HISS run on peroxide O-O dimer (self-trapped holes, defect charge +2) in amorphous Ga-Zn-O (2:1 Ga:Zn), on atoms within a few Å of an O site at the top of the valence band, originally bonded to Ga at 1.82 Å, Zn at 1.90 Å, Zn at 1.93 Å (remark: a learned potential made the glass; not checked against measurements, and a related check on crystals missed; a single hole may be bound too weakly; one site in one model) finished: effective Hubbard correlation energy U of the defect = -1.16 eV
r2SCAN+rVV10 run on amorphous WO3 with 4.1 OH per nm² (a model of tungsten's native oxide), reaction [C4H9S]* + MoCl5 → Cl* + [C4H9S]MoCl4 at a full inhibitor layer of butanethiol (bound by BuSH + OH* → C4H9S* + H2O; 4.1 per nm²), less one molecule per cell,, 1.46 nm² cell (remark: not checked against measurements; from a constrained structure, not a true saddle; one patch of a glass that a learned potential made) finished: transition-state energy referenced to the reactants at infinite separation = 0.05 eV, transition-state energy relative to the adsorbed state = 1.39 eV
r2SCAN+rVV10 with HSE06 band edges run on α-SnO in P4/nmm, #129, Al at the Sn position, in the growth that favours it most, with chemical potentials relative to the elements of -4.02 eV for Al and 0 eV for Sn (remark: an unsure finite-size correction; not checked against measurements) finished: defect formation energy ΔHD,q (q = +1, EF = EV) = 2.05 eV, energy of defect formation with the Fermi level at the gap centre = 2.19 eV
RPBE//r2SCAN+rVV10 run on beta-ZrF4 (-111), reaction Zr(CH3)3* + F* + CH4(g) → Zr(CH3)4* + HF(g) at a top Zr atom (originally bonded to 6 F), 1.80 nm² cell (remark: not checked against measurements) finished: reaction energy ΔE for taking up the ligand = 2.53 eV
harmonic transition-state theory on rev-vdW-DF2 run on the reaction Si2Cl6* → 2 SiCl3* on Si-terminated Mo3Si(110) (remark: this method missed its lab check on barriers; only an estimate, as no saddle converged) finished: log10 k_fwd (s⁻¹) at 200 °C = 12.7, log10 k_fwd (s⁻¹) at 300 °C = 12.8, log10 k_fwd (s⁻¹) at 400 °C = 12.9, lg(k_rev/s⁻¹) at 300 °C, site-normalised, unit coverages = -5.2, log10 of the reactive sticking coefficient at 300 °C = -0.1
ωB97M-V/SMD//B3LYP-D4 run on aqueous cleavage of the Si-H bond of Si(OSiH3)3-H (a cluster model of silicon's native oxide) by HF with H3O⁺, 3 further explicit waters, etchant at 1 mol/L, its parts already together, associative path (remark: this method missed its lab check) finished: Gibbs free energy barrier at 25 °C (largest rise from the reactants or any preceding minimum) = 97.3 kJ mol⁻¹, per-bond log10 TST rate (rate in s⁻¹) for 1 M preassociated etchant at T = 25 °C = -4.3
rev-vdW-DF2 run on WF/t-WSi2(112) (Si-terminated) finished: d(W_ads–Si_surf), shortest = 2.49 angstrom, shortest W_ads–W_surf distance = 3.23 angstrom, W–F bond length in the adsorbate = 1.88 angstrom
r2SCAN+rVV10//rev-vdW-DF2 run on the reaction TiNBr* → TiN* + Br* on N/Ti-terminated TiN(100) (remark: this method puts whole depositions too far uphill) finished: ΔE_rxn (species adsorbed separately) = 1.19 eV
HISS run on V_O–NH complex near the a-SiO2/a-InGaZnO4 interface (model 2), 3.2 Å into the amorphous InGaZnO4 from interface 1 (remark: one site in one model; a nearby site is lower; a lower state of another sort isn't counted; a lower structure may be missing; the passivant doesn't stay bonded at the defect; not checked against measurements) finished: energy gained on binding a free NH radical with the Fermi energy at midgap in amorphous InGaZnO4 = 3.40 eV
r2SCAN+rVV10 run on Ru_2/InP(110) (clean surface), lowest form found, including any reaction with the surface (remark: this method missed its lab check; an atom lies within the surface; may include a change of the surface itself; it reacts with the surface, and a lower structure may well be missing) finished: Eb/n relative to isolated adatoms (positive = attractive) = 0.97 eV
LAK ΔSCF on r2SCAN geometries run on amorphous indium gallium oxide with an atomic In:Ga ratio of 1:2, O atom (of those within 4 Å) whose 1s level changes most at interstitial H (charge -1) (remark: not checked against measurements; a learned potential made the glass; without the cell's charged background, about 0.2 eV higher per unit of positive charge; some sites include a lasting rearrangement of the glass; most sites probably have a lower form) finished: mean O 1s binding energy of 8 sites minus that of all O atoms in the defect-free film = -0.44 eV, minimum ΔEB(O 1s) over 8 sites, referenced to the mean for O in the defect-free film = -1.33 eV, O 1s binding energy minus its mean over O atoms in the defect-free film, highest of 8 sites = 0.48 eV
optB88-vdW//rev-vdW-DF2 run on CH3NC* dissociation to CH2NC* + H* at the (111) surface of copper (remark: the same calculation in rev-vdW-DF2 missed its lab check) finished: activation barrier relative to the adsorbed reactant = 1.50 eV
r2SCAN+rVV10//rev-vdW-DF2 run on MoHCp(CO)3 adsorbed on Mo(110) (remark: the same calculation in rev-vdW-DF2 missed its lab check; some starts fell apart, so it may be short-lived) finished: chemisorption or physisorption energy (negative if bound) = -5.98 eV, formation energy referenced to solid Mo and gas-phase CH4, H2O and H2 = 6.92 eV
r2SCAN+rVV10 run on tetragonal (P42/nmc) ZrO2 with Dy on 12.5% of the cation sites and compensating vacancies on 3.12% of the O sites, stress-free, one quasi-random Zr28Dy4O62 cell (remark: not checked against measurements) finished: smallest of the three pseudocubic lattice parameters = 5.129 angstrom, intermediate pseudocubic lattice constant = 5.131 angstrom, longest pseudocubic axis = 5.160 angstrom
HSE run on a stack of monoclinic HfO2(010) between Mo(110) electrodes, interface 2 (remark: one small model of the interface; this method failed its lab check) finished: oxide conduction band minimum relative to the Fermi level = 1.50 eV
r2SCAN+rVV10 run on α-cristobalite SiO2(101) with 4.9 single silanols per nm², etch step (*O)2SiF2 + FNO(g) → (*O)SiF3 + *ONO (FNO breaking the Si-O back bond; once the site has reacted with 1 HF), 1.63 nm² cell (remark: not checked against measurements) finished: adsorption energy of the pre-reaction complex (negative if exothermic) = -0.52 eV, reaction energy from separated reactants to product = -0.26 eV, reaction energy E_rxn of product formation at the best site located, referenced to infinitely separated reactants = -0.31 eV